First-principles data

Q: What does revPBE+D3 give for GaSBr (Pmmn) (-3.6% uniaxial strain along [010])?
A: The energy relative to the unstrained cell is 5.996 meV/atom and the uniaxial stress, positive in tension is -2.247 GPa.